Simulation summary

A pair made of substitutional phosphorus on the silicon site and a native oxygen interstitial in quartz (SiO₂) [P3₂21, no. 154] (charge -1) was studied in r2SCAN (remark: such values missed their lab check; the frozen core may make Si's shifts 10 to 20% too large), where its initial-state Si 2p binding-energy shift from the perfect crystal (one atom 2.1 Å from the defect's centre) equals -1.21 eV, its initial-state Si 2p binding-energy shift from the perfect crystal (one atom 2.9 Å from the defect's centre) equals -0.99 eV, its initial-state Si 2p binding-energy shift from the perfect crystal (one atom 3.5 Å from the defect's centre) equals -0.60 eV, its initial-state Si 2p binding-energy shift from the perfect crystal (one atom 3.6 Å from the defect's centre, the lower in value of 2 sorts there) equals -0.98 eV, its initial-state Si 2p binding-energy shift from the perfect crystal (one atom 3.6 Å from the defect's centre, the higher in value of 2 sorts there) equals -0.43 eV and its initial-state Si 2p binding-energy shift from the perfect crystal (one atom 4.6 Å from the defect's centre) equals -1.07 eV. Within r2SCAN+rVV10, a single Cu adatom on Cu(100) with Mo in a quarter of its top layer (remark: this method missed its lab check on metal adatoms; the added element's arrangement is assumed) is found to have an adsorption energy from the free atom (negative if bound) of -3.561 eV. The (201) surface of HfSi [Pnma] (outer planes as cut: Hf/Hf/HfSi/Si at depths of 0.0/0.1/0.7/1.4 Å, axes: 6.9 × 3.8 × 5.2 Å) was studied in optB88-vdW//rev-vdW-DF2 (remark: not checked against measurements), where its work function equals 3.75 eV. One He atom in amorphous SiN:H containing 20 at.% hydrogen (modeled as Si₄₄N₆₂H₂₆) (at one cell's lowest site, centred 2.98 Å from the nearest atom of the undisturbed glass, closest contact He to H 2.98 Å) was studied in r2SCAN+rVV10 (remark: not checked against measurements; the glass is a bond-switching model), where its solution energy (from the free gas, negative if bound) equals -0.04 eV and its zero-point correction to the solution energy equals 0.01 eV. Substitutional tin on the titanium site in rutile TiO₂ [P4₂/mnm, no. 136] (with the pure elements as reservoirs) was studied in HSE06 (remark: a hybrid suits this metal reservoir poorly; not checked against measurements), where its formation energy with Fermi level in mid gap equals 4.74 eV, its most stable charge with Fermi level in mid gap equals 0.00 e, its formation energy with Fermi level at valence band top (charge +2) equals 4.52 eV and its formation energy with Fermi level at valence band top (charge 0) equals 4.74 eV. Within RPBE, substitutional hafnium on the nickel site in MnP-type NiSi (remark: not checked against measurements) is found to have a relaxation volume of 15.9 Å³, a slope of the formation energy with tensile biaxial strain in the (001) plane of -134 meV/% and a slope of the formation energy with tensile strain under uniaxial stress along [100] of -44 meV/%. Within r2SCAN, a pair made of substitutional tungsten on the hafnium site and a native oxygen interstitial in HfZrO₄ [Pc, no. 7] (an ordered alloy, in its lowest form at each charge) (remark: not checked against measurements) is found to have a relaxation volume (charge -1, Fermi level at the valence band top) of 5.1 Å³ and a relaxation volume (charge -1, Fermi level at the conduction band bottom) of 3.0 Å³. a single chlorine atom on the (111) face of nickel was studied in r2SCAN+rVV10 (remark: this method missed its lab check on barriers), where its hopping diffusion barrier in the easiest direction equals 0.183 eV. Within CCSD(T)//ωB97X-D3(BJ), dissociative electron capture by gaseous B(GeH₃)Cl₂ to form the BCl₂⁻ anion and neutral GeH₃ (remark: not checked against measurements) is found to have a thermochemical threshold energy at 0 K of 2.05 eV. A Si atom (bonded to 4 Si at 2.32 to 2.34 Å; 2.8 Å from the defect's centre; 7.7 Å into the Si from the interface) at interstitial H (charge +1; 8.1 Å into the Si from the interface) in a stack of SiO₂-on-Si(001) system compressed by 1.5% along both in-plane axes was studied in PBEsol ΔSCF on HSE06 geometries (remark: atoms' shifts narrowly missed their lab check; one small model of the interface; the frozen core made Si's shifts 12% too large in test molecules), where its core-level Si 2p binding-energy shift (relative to the same atom without the defect) equals 0.32 eV, its initial-state part of the Si 2p shift (relative to the same atom without the defect) equals 0.34 eV and its final-state (screening) part of the Si 2p shift (relative to the same atom without the defect) equals -0.02 eV. Ni on C's site in C [Fd-3m] (in its lowest form at each charge) was studied in DD-r2SCAN (remark: the spin is unsure), where its transition level above valence band (0/-1) equals 2.67 eV, its pressure coefficient of the transition level's height above the valence band (0/-1) equals 5 meV/GPa and its pressure coefficient of the transition level's depth below the conduction band (0/-1) equals 0 meV/GPa. Experimentally, C (diamond, Fd-3m) has a defect level above the valence band of 3 eV (for Ni, substitutional Ni, 0/- transition (acceptor), photo-EPR). the elementary step AlBr₃* + * → AlBr₂* + Br* on Mo(111) was studied in harmonic transition-state theory on optB88-vdW//rev-vdW-DF2 (remark: the same calculation in rev-vdW-DF2 missed its lab check on barriers), where its log10 of the forward rate constant in s⁻¹ (200 °C) equals 10.9, its log10 of the forward rate constant in s⁻¹ (300 °C) equals 11.2, its log10 of the forward rate constant in s⁻¹ (400 °C) equals 11.4, its log10 of the backward rate constant in s⁻¹ (300 °C, per site at unit coverages) equals 7.3 and its log10 of the reaction probability per collision from the gas (300 °C) equals 0.0. Within HISS, the hydrogen interstitial in zinc-blende SiGe (an ordered alloy, net spin 0 μB at charge +1 and 1 μB at charge 0, in a metastable form at charge 0) (remark: one charge is never the lowest (negative U); such barriers missed their lab check, and real ones can be far lower) is found to have a Marcus capture barrier (electron capture at charge +1) of 0.09 eV and a Marcus capture barrier (hole capture at charge 0) of 2.29 eV. The reaction MoF6 → MoF5* + F* (opening one of the surface's Si-N bonds) on amorphous Si₂N₂O with surface coverages of 1.7 nm⁻² for NH₂, 3.4 nm⁻² for OH and 3.4 nm⁻² for NH (1.18 nm² cell) was studied in r2SCAN+rVV10 (remark: this method missed its lab check on barriers; a higher saddle may lie on the way; includes a surface proton's move; its edge-sharing tetrahedra may be unusually reactive; one patch of a glass that a learned potential made; the slab has a lower form), where its activation barrier (from the adsorbed state) equals 1.54 eV. Tricarbonyl(trimethylenemethane)ruthenium adsorbed on a full inhibitor layer of acetylacetone (enol) (bound by Hacac + OH* → C5H7O2* + H2O; 3.6 per nm²), less one molecule per cell, on amorphous Al₂O₃ surface with an OH density of 7.2 nm⁻² (1.11 nm² cell) was studied in transition-state theory on ωB97M-V//r2SCAN+rVV10 (remark: not checked against measurements; one patch of a glass that a learned potential made; the slab has a lower form; with estimated vibrations), where its log10 of the rate constant of molecular desorption in s⁻¹ (150 °C) equals 12.6. Within r2SCAN on HSE06 geometries, an oxygen divacancy in hafnon (HfSiO₄) (charge +1, spin 1/2, about C2v symmetry, nucleus: O with 1 Si at 1.63 Å and 2 Hf at 2.03 to 2.28 Å, 5.48 Å from the atom with the most spin, mean of 2 alike) is found to have a quadrupole coupling eQVzz/h of ¹⁷O of -2.93 MHz and a net spin on the atom (in its Voronoi cell) of 0.004 electrons. Within optB88-vdW//rev-vdW-DF2, the reaction Ru(C2H5)Cp(CO)2* + O* → Ru(CH3CH)Cp(CO)2* + OH* on Ru(10-15) (remark: the same calculation in rev-vdW-DF2 missed its lab check) is found to have an activation barrier from the separately adsorbed reactants of 2.43 eV. Se substituting for Si at an extrinsic stacking fault (ESF) on (111) in Si [Fd3̄m, no. 227] (charge 0, relative to its site in the bulk) was studied in HSE06 on r2SCAN geometries (VASP) (remark: not checked against measurements), where its site energy (1.2 Å from the fault's middle, in cubic stacking) equals -0.094 eV, its site energy (2.0 Å from the fault's middle, in hexagonal stacking) equals 0.054 eV and its site energy (5.1 Å from the fault's middle, in cubic stacking) equals -0.118 eV. An In atom (neighbours O at 2.09, 2.09, 2.16, 2.18 and 2.28 Å; nearest metal In at 3.36 Å; 2.5 Å from the defect) at an O vacancy (charge +2; the missing O was bonded to 3 In; nearest metals In at 2.3 Å, In at 2.3 Å, In at 2.5 Å, In at 3.1 Å and In at 3.2 Å) in amorphous In-Ga-Zn oxide (In:Ga:Zn = 10:1:1) was studied in r2SCAN (remark: such values missed their lab check, which had only other elements; a learned potential made the glass; the sign means little, as η is near 1), where its quadrupole coupling C_Q of ¹¹⁵In equals 286 MHz and its field-gradient asymmetry η equals 0.91. Within CCSD(T)//ωB97X-D3(BJ), the gas-phase dipolar dissociation e⁻ + IrBr(CO) → IrBr⁻ + CO⁺ + e⁻ (remark: not checked against measurements; a ground state's spin is unsure) is found to have a thermochemical threshold energy at 0 K of 14.42 eV. An O atom (neighbours Ga at 1.81 Å (which has 4 O), Zn at 1.96 Å (4 O), In at 2.00 Å (4 O); 2.56 Å from the defect) at an O vacancy (charge +2; the missing O was bonded to 2 In and 1 Zn; nearest metals In at 2.0 Å, In at 2.1 Å, Zn at 2.8 Å, Zn at 3.5 Å and Ga at 3.6 Å) in InGaZnO₄ (amorphous) was studied in r2SCAN with half a core hole (remark: such values missed their lab check; a learned potential made the glass; includes a lasting rearrangement of the glass), where its shift of the onset of the O K-edge absorption (relative to the same atom without the defect) equals -0.81 eV and its shift of the centroid of the O K-edge absorption (relative to the same atom without the defect) equals -0.09 eV. Within ωB97M-V//ωB97X-D3(BJ), gaseous GeF(dmamp) (name: (1-dimethylamino-2-methyl-2-propoxo)fluorogermanium) (remark: not checked against measurements) is found to have a vertical ionization energy of 8.78 eV and an adiabatic ionization energy of 8.13 eV. Within HSE06 on r2SCAN geometries, a Ga atom (bonded to 4 O; to 5 O without the defect; 3.21 Å from the defect) at interstitial H (charge +1; as a hydroxyl; nearest metals Zn at 2.4 Å, Ga at 2.4 Å, In at 2.4 Å, Ga at 2.8 Å and In at 2.8 Å) in amorphous In-Ga-Zn-O (In:Ga:Zn = 1:2:1) (remark: such values missed their lab check; a learned potential made the glass) is found to have a quadrupole coupling C_Q of ⁷¹Ga of 25.8 MHz. A native oxygen interstitial in monoclinic HfO₂ [P2₁/c, no. 14] (net spin 0 μB at charge 0 and 1 μB at charge -1) was studied in r2SCAN (remark: one charge is never the lowest (negative U); this method missed its lab check), where its transition level above valence band (0/-1) equals 1.92 eV and its transition level below conduction band (0/-1) equals 2.67 eV. An O atom (bonded to 2 In and 2 Zn at 1.97 to 2.12 Å) in amorphous In-Ga-Zn oxide (In:Ga:Zn = 1:1:2) (defect-free, quenched sample 6) was studied in r2SCAN with semicore states (remark: such values missed their lab check; a learned potential made the glass), where its quadrupole coupling C_Q of ¹⁷O equals 1.52 MHz. A surface Al atom (bonded to 6 Ru and 4 Al, and to Cl of the adsorbate; level with the adsorbate-free surface's top heavy atom) beside reacted BCl3 (split into BCl2 (on Ru) and Cl (on Al and Ru)) on pristine RuAl(110) (coverage 1.00 per nm²) was studied in RPBE ΔSCF on r2SCAN+rVV10 geometries (remark: its lab check passed, but had no case like this; its calibration, in a metal, may not carry over; other products may be lower), where its core-level Al 2p3/2 binding energy (from the Fermi level, calibrated to one measured line) equals 72.61 eV. Within transition-state theory on PBE0-D3(BJ), the gas-phase reaction SiHMe(OEt)2 + HF → SiMeF(OEt)2 + H2 (remark: not checked against measurements; the barrier from the reactants' complex may be much higher) is found to have a log10 of the rate per molecule in s⁻¹ under 100 Pa of the co-reactant (200 °C) of -8.0, a log10 of the rate per molecule in s⁻¹ under 100 Pa of the co-reactant (300 °C) of -6.2 and a log10 of the rate per molecule in s⁻¹ under 100 Pa of the co-reactant (400 °C) of -5.0. Within LDA, wurtzite Al₀.₇₅Sc₀.₂₅N:Si with 6.25% cation-site substitution and 2.08% of cation sites vacant for charge compensation ((0001) film at -2% biaxial strain, one quasi-random Al32Sc12Si3N48 cell) (remark: the same calculation in r2SCAN+rVV10 missed its lab check) is found to have an optical permittivity perpendicular to c of 5.14 and an optical permittivity along c of 5.41. Within rev-vdW-DF2 on r2SCAN+rVV10 geometries, Rh/1H-WS₂ free-standing monolayer with two adjacent top-face S monovacancies (one Rh atom) (remark: not checked against measurements) is found to have a barrier to pass through the sheet from where it lands (from above) of 3.83 eV and a barrier to pass through the sheet from where it lands (from below) of 1.90 eV. HF-induced Ge–O bond rupture in the germanium model cluster Ge(GeH₃)₃–OH in aqueous media (3 further explicit waters, etchant at 1 mol/L, direct path with no adduct) was studied in r2SCAN-D4/SMD//B3LYP-D4 (remark: this method missed its lab check; the change with temperature is unreliable), where its log10 of the Eyring rate per bond in s⁻¹ (80 °C, 1 mol/L of etchant) equals 1.5. Within RPBE//rev-vdW-DF2, AlH2Br adsorbed on W(110) (remark: the same calculation in rev-vdW-DF2 missed its lab check on binding energies; some starts fell apart, so it may be short-lived) is found to have a harmonic free energy of adsorption at 10 Pa (200 °C) of -1.62 eV, a harmonic free energy of adsorption at 10 Pa (300 °C) of -1.37 eV and a harmonic free energy of adsorption at 10 Pa (400 °C) of -1.11 eV. the transition state of the gas-phase reaction Mo(cyclo[CH2CHCHCHCHCHCH])(CO)2 + cyclo[NHSiH2NHSiH2] → MoH(cyclo[CH2CHCHCHCHCHCH])(cyclo[NSiH2NHSiH2])(CO)2 (singlet path; second reactant: a molecular model of a silazane ring of two Si; surface modeled: silicon nitride) was studied in ωB97X-D3(BJ), where its magnitude of the imaginary frequency equals 893 cm-1, its C-H distance (additional bond between the two reactants) equals 1.76 Å, its C-H Mayer bond order (additional bond between the two reactants) equals 0.15 and its total Hirshfeld charge on the first reactant's atoms equals 0.28 e.